Task: estimate the DFT (PBEsol) result for La<sub>3</sub>CoGa<sub>3</sub>Ge<sub>2</sub> [#189].
Answer: lowest Γ-point phonon frequency excluding acoustic modes (imaginary reported as negative) 73.56 cm^-1

Task: estimate the MACE-MPA-0 (machine-learned potential) result for Ca2MgRh3 [P63/mmc].
Answer: lowest Γ-point phonon frequency excluding acoustic modes (imaginary reported as negative) 60.89 cm^-1